DFT results

crystal & symmetry & system & theory & remark & result \\
\hline
ZrVWSi6 & Fmm2 & - & r2SCAN-L & - & density of states within about 0.2 eV of the Fermi level 0.254 states/eV per atom \\
Zr3Ti3Te4 & Amm2 & +2% uniaxial strain along [100] & DFT (LDA) & doubtful & density of states within about 0.2 eV of the Fermi level 0.686 states/eV per atom \\
Mo1 S1 Se3 Ta1 & P3m1 & - & r2SCAN+SOC & - & density of states within about 0.2 eV of the Fermi level 0.390 states/eV per atom \\
Pb1 Pd1 Pt1 & C2/m & - & DFT-r2SCAN & - & density of states within about 0.2 eV of the Fermi level 0.361 states/eV per atom \\
Co1 Fe1 Si1 V1 & F$\bar{4}$3m & lattice fixed to that of VFeCoGa & DFT (LDA) & - & density of states within about 0.2 eV of the Fermi level 0.638 states/eV per atom; mean Fermi velocity 1.840 10⁵ m/s; spin polarisation near the Fermi level 77.56 %; largest spin moment on one atom 0.992 μB \\
Zr4N3O & Cmmm & - & HSE03+SOC & - & density of states within about 0.2 eV of the Fermi level 0.316 states/eV per atom \\
S1 Se2 Te1 Ti2 & P3m1 & - & rev-vdW-DF2 & - & density of states within about 0.2 eV of the Fermi level 0.409 states/eV per atom \\
Ge1 Sc3 Se2 & Immm & - & DFT-r2SCAN & - & density of states within about 0.2 eV of the Fermi level 0.329 states/eV per atom \\